First-principles data

formula, symmetry, method, atomic volume [Å^3/atom]
TaRuIrSi, C2/m, r2SCAN, 14.5
GdPb₂NaTe₄, I4/mmm, r2SCAN+rVV10, 32.9
Au₂YSrSi₂, P6̄m2, r2SCAN, 22.6
ScMnO₂F, Cc, BEEF-vdW, 12.6
lithium tetrahydridoborate phase III, -, PBE, 8.6
LuCl₂F, Immm, optB86b-vdW, 23.9
CoBrCl, I2₁2₁2₁, r2SCAN+U+rVV10, 26.6
GdOBr (gadolinium oxide bromide), Pmmn, PBE, 27.9